First-principles data

We ran DFT (PBEsol) on As diffusion in fcc Cu (bulk) (remark: the same calculation in r2SCAN missed its lab check) and found that its activation enthalpy of diffusion, including any defect formation enthalpy is 1.78 eV.